DFT results

Compound & Symmetry & System & observed & Functional & Remark & Result \\
\hline
ZrBrCl & P4/nmm & fixed TiBrCl cell & - & GGA-PBE & - & DOS near EF (about ±0.2 eV) 1.531 states/eV per atom \\
MnFePtCo & Pmmm & - & - & WC & - & DOS near EF (about ±0.2 eV) 0.829 states/eV per atom; spin polarization ratio near the Fermi energy -50.78 %; largest local magnetic moment (spin contribution) 3.434 μ_B \\
NbW2 & Fmmm & - & - & GGA-PBE & - & DOS near EF (about ±0.2 eV) 0.459 states/eV per atom; Fermi-surface average of vF 7.760 10⁵ m/s; GH 109.6 GPa; isotropic Young's modulus in the Voigt–Reuss–Hill (VRH) scheme 287.8 GPa; νH 0.313; vL (polycrystal) 5.133 km s⁻¹ \\
Cd3BiNAs2 & P-6m2 & P = 6 GPa & - & PW91 & - & DOS near EF (about ±0.2 eV) 0.209 states/eV per atom \\
Li2Ag4Se3 & P-3m1 & - & - & PBE+D3(BJ) & doubtful & DOS near EF (about ±0.2 eV) 0.139 states/eV per atom \\
ordered W0.5Mo0.5 & Cmmm & under biaxial strain of +1% in the (001) plane & - & r²SCAN & doubtful: the k-mesh, or the interpolation on it, may be too coarse & DOS near EF (about ±0.2 eV) 0.486 states/eV per atom \\
MgHg2N2 & I4/mcm & - & - & LDA & - & DOS near EF (about ±0.2 eV) 0.741 states/eV per atom \\
VPS4 & - & two-dimensional crystal & - & LDA & - & DOS near EF (about ±0.2 eV) 0.410 states/eV per atom \\
ZrSi (zirconium monosilicide) & Fm-3m & - & - & LDA+SOC & - & DOS near EF (about ±0.2 eV) 0.249 states/eV per atom; Fermi-surface average of vF 4.082 10⁵ m/s \\
Ta3Mo & P2/m & fixed W3Mo cell & - & GGA-PBEsol & - & DOS near EF (about ±0.2 eV) 0.932 states/eV per atom \\
K2MnCoF6 & P4/mmm & - & - & GGA-PBEsol & not the ground state & DOS near EF (about ±0.2 eV) 0.542 states/eV per atom; spin polarization ratio near the Fermi energy -72.41 %; GH 28.67 GPa; isotropic Young's modulus in the Voigt–Reuss–Hill (VRH) scheme 76.14 GPa; elastic stiffness constant C11 120.6 GPa; elastic stiffness constant C12 60.02 GPa \\
CuSiSb2 & P4/mmm & P = 6 GPa & - & GGA-PBE & - & DOS near EF (about ±0.2 eV) 0.473 states/eV per atom \\
FeCl2 (iron(II) chloride) & P4_2/mnm & under biaxial strain of -2.4% in the (001) plane & - & GGA-PBE & not the ground state; doubtful & DOS near EF (about ±0.2 eV) 1.216 states/eV per atom; E_strained − E_unstrained 4.233 meV/atom \\
ordered NaReAs0.5P0.5 & P4mm & +3% biaxial strain parallel to (001), zero out-of-plane strain & - & r²SCAN & - & DOS near EF (about ±0.2 eV) 0.522 states/eV per atom \\
TiPd2Ag & Fm-3m & - & - & MS2 & - & DOS near EF (about ±0.2 eV) 0.865 states/eV per atom; Fermi-surface average of vF 3.960 10⁵ m/s \\
Ag5CuSn2 & Pmm2 & -3% biaxial strain parallel to (100), zero out-of-plane strain & - & GGA-PBEsol & - & DOS near EF (about ±0.2 eV) 0.233 states/eV per atom; E_strained − E_unstrained 26.75 meV/atom; mean in-plane stress σ∥ (positive = tensile) -8.748 GPa \\
CoPtBr4 & - & two-dimensional crystal & - & GGA-PBEsol & - & DOS near EF (about ±0.2 eV) 1.207 states/eV per atom; spin polarization ratio near the Fermi energy -39.39 %; largest local magnetic moment (spin contribution) 2.227 μ_B \\
NbReS2Se2 & P-6m2 & under biaxial strain of -3% in the (0001) plane & - & optB88-vdW & - & DOS near EF (about ±0.2 eV) 0.876 states/eV per atom; E_strained − E_unstrained 26.32 meV/atom; mean in-plane stress σ∥ (positive = tensile) -6.701 GPa \\
NbSi2CGe2 & P3m1 & fixed ZrSi2CGe2 cell & - & GGA-PBEsol & - & DOS near EF (about ±0.2 eV) 0.418 states/eV per atom \\
B2 NiTi & - & - & - & rSCAN & - & DOS near EF (about ±0.2 eV) 1.246 states/eV per atom; Fermi-surface average of vF 3.648 10⁵ m/s \\
Co2NiSi3 & P-3m1 & - & - & LDA (VWN) & - & DOS near EF (about ±0.2 eV) 0.474 states/eV per atom \\
dhcp elemental silver & - & under biaxial strain of -1.2% in the (0001) plane & - & LDA & - & DOS near EF (about ±0.2 eV) 0.272 states/eV per atom; Fermi-surface average of vF 13.64 10⁵ m/s \\
CsCl-type MnHg & Pm-3m & - & ordered moment 3.7 μB (powder, for Mn, neutron diffraction) & GGA-PBEsol & not the ground state & DOS near EF (about ±0.2 eV) 0.918 states/eV per atom; Fermi-surface average of vF 3.753 10⁵ m/s; spin polarization ratio near the Fermi energy -62.82 %; elastic stiffness constant C12 91.31 GPa; elastic stiffness constant C44 58.70 GPa; largest local magnetic moment (spin contribution) 3.658 μ_B \\
GeSb2Se4 & R-3m & under biaxial strain of -1.5% in the (0001) plane & - & GGA-PBEsol & doubtful & DOS near EF (about ±0.2 eV) 0.369 states/eV per atom \\
W2AuAl5 & P4/mmm & P = 15 GPa & - & GGA-PBEsol & - & DOS near EF (about ±0.2 eV) 0.189 states/eV per atom \\
Ni3AgCu2Ge2 & Pmm2 & - & - & MS2 & - & DOS near EF (about ±0.2 eV) 0.679 states/eV per atom \\
Co2CuAl2 & R-3m & -3.6% biaxial strain in the (0001) plane, other dimensions held & - & GGA-PBE & - & DOS near EF (about ±0.2 eV) 1.094 states/eV per atom; spin polarization ratio near the Fermi energy -52.62 %; largest local magnetic moment (spin contribution) 1.067 μ_B \\
Pt3TeSe5 & P31m & +3% uniaxial strain along [11-20] & - & rev-vdW-DF2 & - & DOS near EF (about ±0.2 eV) 0.296 states/eV per atom; E_strained − E_unstrained 6.635 meV/atom; axial stress under uniaxial loading (tensile positive) 3.452 GPa \\
ordered Zr0.5Hf0.5Si0.5Ge0.5 & Pmm2 & - & - & WC & - & DOS near EF (about ±0.2 eV) 0.382 states/eV per atom \\
Li2PdAl & F-43m & - & - & revPBE & - & DOS near EF (about ±0.2 eV) 0.379 states/eV per atom; Fermi-surface average of vF 8.393 10⁵ m/s \\
CuCrAsI & R3m & under biaxial strain of +2% in the (0001) plane & - & GGA-PBE & - & DOS near EF (about ±0.2 eV) 0.266 states/eV per atom; Fermi-surface average of vF 2.178 10⁵ m/s; spin polarization ratio near the Fermi energy 99.58 %; largest local magnetic moment (spin contribution) 3.169 μ_B; E_strained − E_unstrained 3.208 meV/atom; mean in-plane stress σ∥ (positive = tensile) 1.102 GPa \\
BaIrAgIn2 & I4mm & uniaxial strain ε = -0.5% along [110] & - & r²SCAN & - & DOS near EF (about ±0.2 eV) 0.568 states/eV per atom; E_strained − E_unstrained 0.097 meV/atom; axial stress under uniaxial loading (tensile positive) -0.198 GPa \\